First-principles data

* magnesium monoxide (Fm-3m), Li-Li pair (Li_Mg–Li_Mg), charge -1, spin 1/2, about C2v symmetry, nucleus: Mg with 6 O at 2.07 to 2.13 Å, 2.13 Å from the atom with the most spin, mean of 2 alike: HSE06 (remark: HSE06, which gave the structure, may spread the hole too far; the isotropic part lacks core polarization) ²⁵Mg A-tensor eigenvalue closest to zero 1.65 MHz, intermediate-magnitude principal value of the ²⁵Mg hyperfine tensor 2.34 MHz, largest-magnitude principal value of the ²⁵Mg hyperfine tensor 2.35 MHz